| crystal | space group | system | method | remark | result | lab value |
|---|---|---|---|---|---|---|
| tetragonal Nb7Au | P4/mmm | under 8 GPa | optB88-vdW | - | computed E_g 0.00 eV | - |
| trigonal TaTi3Sb2P2 | P3m1 | - | PBEsol | - | D(E) averaged from about 0.2 eV below to about 0.2 eV above E_F 0.401 states/eV per atom; polycrystalline shear modulus in the Voigt-Reuss-Hill approximation 81.02 GPa; VRH Young's modulus 202.3 GPa; elastic constant C11 211.5 GPa; elastic constant C12 83.44 GPa; elastic constant C13 102.4 GPa | - |
| tetragonal Y2ZrInO | P4/mmm | - | WC | - | computed E_g 0.00 eV | - |
| triclinic ZnGa2STe2Se | P1 | ε_biax = -1.6% in the (100) plane | r2SCAN0 | - | computed smallest direct gap 2.786 eV | - |
| NaScOsH6 | F-43m | - | r2SCAN | without LO-TO splitting | highest optical phonon frequency at Γ 2052 cm^-1 | - |
| Cd2Pb2S3Se | Pmm2 | - | HSE06 | - | computed smallest direct gap 1.733 eV | - |
| monoclinic K4Pd2Te3Se | Cm | - | r2SCAN | doubtful | hole effective mass m_h* harmonically averaged over directions 0.572 m_0 | - |
| WC-type molybdenum monocarbide | - | - | LDA | - | computed E_g 0.00 eV | MoC (phase not stated): band gap = 0 eV (a metal, no gap) |
| AgCuZn2 | P63/mmc | - | r2SCAN | - | density ρ 8.408 g/cm³; mean nearest-neighbour distance 2.548 Å; length of lattice vector a 4.165 Å; c-axis lattice parameter 7.945 Å; average nearest-neighbor distance at the 8-coordinate Ag site 2.717 Å | - |
| orthorhombic CoSiO3 (cobalt metasilicate) | Pmma | - | PBEsol+DMFT | - | maximum long-time d-shell magnetic moment in the paramagnetic phase 2.885 Bohr magnetons; instantaneous d-shell moment (maximum over sites) 2.909 Bohr magnetons | - |
| V3Ag2 | I4/mmm | - | PBEsol | - | formation energy from the elements 0.13 eV/atom | - |
| InCdVBr6 | P312 | on the lattice of InMnVBr6 | r2SCAN | - | D(E) averaged from about 0.2 eV below to about 0.2 eV above E_F 0.333 states/eV per atom; spin polarization around the Fermi energy 31.47 %; maximum local spin moment 2.428 Bohr magnetons | - |
| Sc6Bi2SbS3 | C2/m | -0.8% uniaxial strain along [010] | MACE-MPA-0 (machine-learned potential) | without LO-TO splitting | highest optical phonon frequency at Γ 289 cm^-1 | - |
| SrCo2B2N | I4/mmm | at 5 GPa | rev-vdW-DF2 | - | D(E) averaged from about 0.2 eV below to about 0.2 eV above E_F 0.725 states/eV per atom | - |
| monoclinic Bi2SeTe2 | C2/m | - | PBEsol0 | - | computed E_g 1.24 eV | Bi2SeTe2 (R-3m): band gap = 0.3 eV |
| rhombohedral Sc4Ir2Au | R-3m | - | MACE-MPA-0 (machine-learned potential) | without LO-TO splitting | highest optical phonon frequency at Γ 230 cm^-1 | - |